First-principles data

formula & symmetry & system & experiment & method & result \\
\hline
In3 Te2 & P$\bar{3}$m1, no. 164 & - & - & r2SCAN+rVV10 & mass density 6.52 g/cm³; energy relative to the most stable decomposition products 39 meV atom⁻¹; cohesive energy (E$_{coh}$) 2.90 eV atom⁻¹; electronic DOS g(E$_F$) 0.30 per eV per atom \\
orthorhombic La$_2$TiO$_5$ & - & - & density = 5500 kg/m³, or 5.5 g/cm³ & r2SCAN & mass density 5.44 g/cm³; energy relative to the most stable decomposition products -24 meV atom⁻¹; cohesive energy (E$_{coh}$) 7.02 eV atom⁻¹ \\
Br1 S2 Sc1 Sn1 & Pnma, no. 62 & - & - & r2SCAN+rVV10 & mass density 4.07 g/cm³; energy relative to the most stable decomposition products 2 meV atom⁻¹; cohesive energy (E$_{coh}$) 4.53 eV atom⁻¹ \\
Mo2Pd & P-1 & - & - & r2SCAN & mass density 10.74 g/cm³; energy relative to the most stable decomposition products 53 meV atom⁻¹; cohesive energy (E$_{coh}$) 5.11 eV atom⁻¹; electronic DOS g(E$_F$) 0.65 per eV per atom \\
B3 Hf2 Sb1 & C2/m, no. 12 & ISPIN = 1 & - & r2SCAN+rVV10 & mass density 10.26 g/cm³; cohesive energy (E$_{coh}$) 6.72 eV atom⁻¹; electronic DOS g(E$_F$) 0.208 per eV per atom \\
Nb12 O33 Ti1 Tl2 & Cmmm, no. 65 & - & - & r2SCAN & mass density 4.86 g/cm³; energy relative to the most stable decomposition products 20 meV atom⁻¹; cohesive energy (E$_{coh}$) 6.54 eV atom⁻¹ \\
O31 Si16 & P312, no. 149 & - & - & r2SCAN+rVV10 & mass density 2.17 g/cm³; energy relative to the most stable decomposition products 59 meV atom⁻¹; cohesive energy (E$_{coh}$) 6.48 eV atom⁻¹ \\
LiHfPtGa & F-43m & - & - & r2SCAN+rVV10 & mass density 12.24 g/cm³; energy relative to the most stable decomposition products -70 meV atom⁻¹; cohesive energy (E$_{coh}$) 5.25 eV atom⁻¹ \\
AgVO2(OH)2 & C2/c & - & - & r2SCAN+rVV10 & mass density 4.45 g/cm³; energy relative to the most stable decomposition products 84 meV atom⁻¹; cohesive energy (E$_{coh}$) 4.51 eV atom⁻¹ \\
Sr21B6N20 & P2 & - & - & r2SCAN & mass density 4.22 g/cm³; energy relative to the most stable decomposition products 33 meV atom⁻¹; cohesive energy (E$_{coh}$) 4.66 eV atom⁻¹ \\
Ag2 Cs1 Pd1 Rb1 Te3 & Pbcm, no. 57 & - & - & r2SCAN+rVV10 & mass density 5.82 g/cm³; energy relative to the most stable decomposition products 83 meV atom⁻¹; cohesive energy (E$_{coh}$) 3.09 eV atom⁻¹; electronic DOS g(E$_F$) 0.25 per eV per atom \\
Ir1 K7 O24 Sm1 Ta7 & P1, no. 1 & - & - & r2SCANh & mass density 7.48 g/cm³; energy relative to the most stable decomposition products 14 meV atom⁻¹ \\
F6 K3 Mo1 & Ia$\bar{3}$, no. 206 & - & F6 K3 Mo1 ((NH4)3FeF6 type, Fm-3m): density = 3.23 g/cm³ & r2SCAN & mass density 2.90 g/cm³; energy relative to the most stable decomposition products 39 meV atom⁻¹; cohesive energy (E$_{coh}$) 4.23 eV atom⁻¹ \\
B4 C1 Mo1 Ti2 & R3m, no. 160 & - & - & r2SCAN & mass density 5.73 g/cm³; energy relative to the most stable decomposition products 31 meV atom⁻¹; cohesive energy (E$_{coh}$) 6.76 eV atom⁻¹; electronic DOS g(E$_F$) 0.20 per eV per atom \\
Rb2CaCdF6 & P4/mcc & - & - & r2SCAN & mass density 4.20 g/cm³; energy relative to the most stable decomposition products -1 meV atom⁻¹; cohesive energy (E$_{coh}$) 4.21 eV atom⁻¹ \\
Cd1 O6 Sb2 & P$\bar{3}$1m, no. 162 & - & - & r2SCAN & mass density 6.49 g/cm³; energy relative to the most stable decomposition products -47 meV atom⁻¹; cohesive energy (E$_{coh}$) 4.12 eV atom⁻¹ \\